Simulation summary

HSE06 gives Sc incorporated on the Al sublattice next to Ti incorporated on the Al sublattice (ScAl–TiAl) in wurtzite AlN (in its lowest form at each charge) (remark: not checked against measurements) a minimum eigenvalue of the elastic dipole tensor P(q = -1), electron chemical potential at the VBM (positive for a defect that expands the host) of 3.1 eV, an elastic dipole P$_{mid}$ (intermediate eigenvalue, positive for outward expansion of the crystal), charge -1, E$_F$ = VBM of 26.2 eV and a largest elastic dipole eigenvalue at charge -1, Fermi energy at the valence-band maximum (positive if the lattice expands) of 26.9 eV.
r²SCAN predicts that Au at a substitutional site next to Sn at a substitutional site (AuSi–SnSi) in Si-I (in its lowest form at each charge) (remark: the spin is unsure) has a minimum eigenvalue of the elastic dipole tensor P(q = +1), electron chemical potential at the VBM (positive for a defect that expands the host) of 2.4 eV, an elastic dipole P$_{mid}$ (intermediate eigenvalue, positive for outward expansion of the crystal), charge +1, E$_F$ = VBM of 4.0 eV and a largest elastic dipole eigenvalue at charge +1, Fermi energy at the valence-band maximum (positive if the lattice expands) of 18.6 eV.
RPBE gives S on Nb's site in Nb (space group Im-3m) (remark: the same calculation in PBEsol missed its lab check) a lowest principal value of the force dipole tensor (positive when it dilates the crystal) of -5.4 eV, a second-largest principal component of the elastic dipole tensor (positive if the defect expands the lattice) of -5.4 eV and a largest principal value of the elastic dipole tensor (positive for lattice expansion) of -0.6 eV.
r²SCAN gives Mg incorporated on the Al sublattice next to Zn incorporated on the Al sublattice (MgAl–ZnAl) in corundum (Al$_2$O$_3$) (in its lowest form at each charge) (remark: the supercell may bias an open shell's anisotropy; not checked against measurements) a minimum eigenvalue of the elastic dipole tensor P(q = -1), electron chemical potential at the VBM (positive for a defect that expands the host) of 6.2 eV, an elastic dipole P$_{mid}$ (intermediate eigenvalue, positive for outward expansion of the crystal), charge -1, E$_F$ = VBM of 16.1 eV and a largest elastic dipole eigenvalue at charge -1, Fermi energy at the valence-band maximum (positive if the lattice expands) of 19.1 eV.
r²SCAN gives Sr incorporated on the Hf sublattice next to Ta incorporated on the Hf sublattice (SrHf–TaHf) in m-HfO$_2$ (in its lowest form at each charge) (remark: the supercell may bias an open shell's anisotropy; not checked against measurements) a minimum eigenvalue of the elastic dipole tensor P(q = -2), electron chemical potential at the VBM (positive for a defect that expands the host) of 10.3 eV, an elastic dipole P$_{mid}$ (intermediate eigenvalue, positive for outward expansion of the crystal), charge -2, E$_F$ = VBM of 14.8 eV and a largest elastic dipole eigenvalue at charge -2, Fermi energy at the valence-band maximum (positive if the lattice expands) of 23.6 eV.
HSE06 predicts that interstitial Ni in cubic Y2O3 (space group Ia-3) (in the lowest form on its migration path) (remark: not checked against measurements) has an algebraically smallest eigenvalue of P$_{ij}$, the elastic dipole tensor, in the 0 charge state (positive if the crystal expands) of 8.4 eV, a middle principal value of the elastic dipole tensor P$_{ij}$ at q = 0 (positive = expands the crystal) of 11.4 eV and a largest principal value of the elastic dipole tensor in charge state 0 (positive for lattice expansion) of 12.3 eV.
DD-r2SCAN predicts that Sc on Ga's site next to interstitial N in wurtzite GaN (space group P63mc) (in its lowest form at each charge) (remark: not checked against measurements) has an algebraically smallest eigenvalue of P$_{ij}$, the elastic dipole tensor, in the 0 charge state (positive if the crystal expands) of 14.4 eV, a middle principal value of the elastic dipole tensor P$_{ij}$ at q = 0 (positive = expands the crystal) of 18.3 eV and a largest principal value of the elastic dipole tensor in charge state 0 (positive for lattice expansion) of 28.9 eV.
DD-r2SCAN gives Hf incorporated on the Ge sublattice next to the Ge vacancy (HfGe–VGe) in alpha-quartz GeO$_2$ (in its lowest form at each charge) (remark: not checked against measurements) an algebraically smallest eigenvalue of P$_{ij}$, the elastic dipole tensor, in the 0 charge state (positive if the crystal expands) of -13.1 eV, a middle principal value of the elastic dipole tensor P$_{ij}$ at q = 0 (positive = expands the crystal) of -3.2 eV and a largest principal value of the elastic dipole tensor in charge state 0 (positive for lattice expansion) of 6.3 eV.